DFT results

crystal; symmetry; case; method; ionisation energy [eV]; lab value
Li2MnO2; P-3m1, no. 164; (0001) slab, 20.9 Å thick; PW91; 1.65; -
chalcopyrite MgSiN2; I-42d, no. 122; (110) slab, 6.5 Å thick; PBE0@PBE; 6.53; -
t-HfO2; -; (100) slab, 7.1 Å thick; GGA-PBE; 5.96; -
ordered Zr0.5Ti0.5O2; C2/m, no. 12; (001) slab, 12.9 Å thick; GGA-PBEsol; 8.29; -
MgGeO2; Pnma, no. 62; (001) slab, 15.1 Å thick; LDA; 5.52; -
In2Sb4Se6Te3; -; freestanding sheet; r²SCAN; 5.57; -
CdI2-type HfS2; -; freestanding sheet, 1-layer slab; GGA-PBEsol; 6.51; -
BPC2; -; (110) film, about 11 Å thick ({112} on the underlying tetragonal axes); HSE06@PBE; 5.18; -
ordered PbS0.6Te0.4; R-3m, no. 166; (11-20) slab, 8.6 Å thick; GGA-PBEsol; 4.72; -
AlBN2; Cm, no. 8; (010) slab, 5.3 Å thick; GGA-PBEsol; 5.04; -
PbSnSe2; R-3m; (11-20) surface, 13.0 Å film; r²SCAN; 4.58; -
zinc-blende MgSe; F-43m, no. 216; (110) slab, 4.2 Å thick; vdW-DF; 6.29; -
pyrite-type ZnS2; -; (001) slab, 12.0 Å thick; GGA-PBE; 5.17; -
In3PAsSb; P3m1, no. 156; (11-20) slab, 8.9 Å thick; PBE+D3(BJ); 4.86; -
AlAs; -; (110) slab, 4.0 Å thick; revPBE+D3(BJ); 5.49; AlAs (F-43m): ionisation energy 6 eV
ordered CrOBr0.5Cl0.5; -; freestanding sheet; revPBE; 5.30; -